DFT results

PBEsol run on SbInSe3 (P21/m), on the lattice of SbInS3 (remark: doubtful) finished: average high-frequency dielectric constant = 19.62, n∞ (orientational average) = 4.429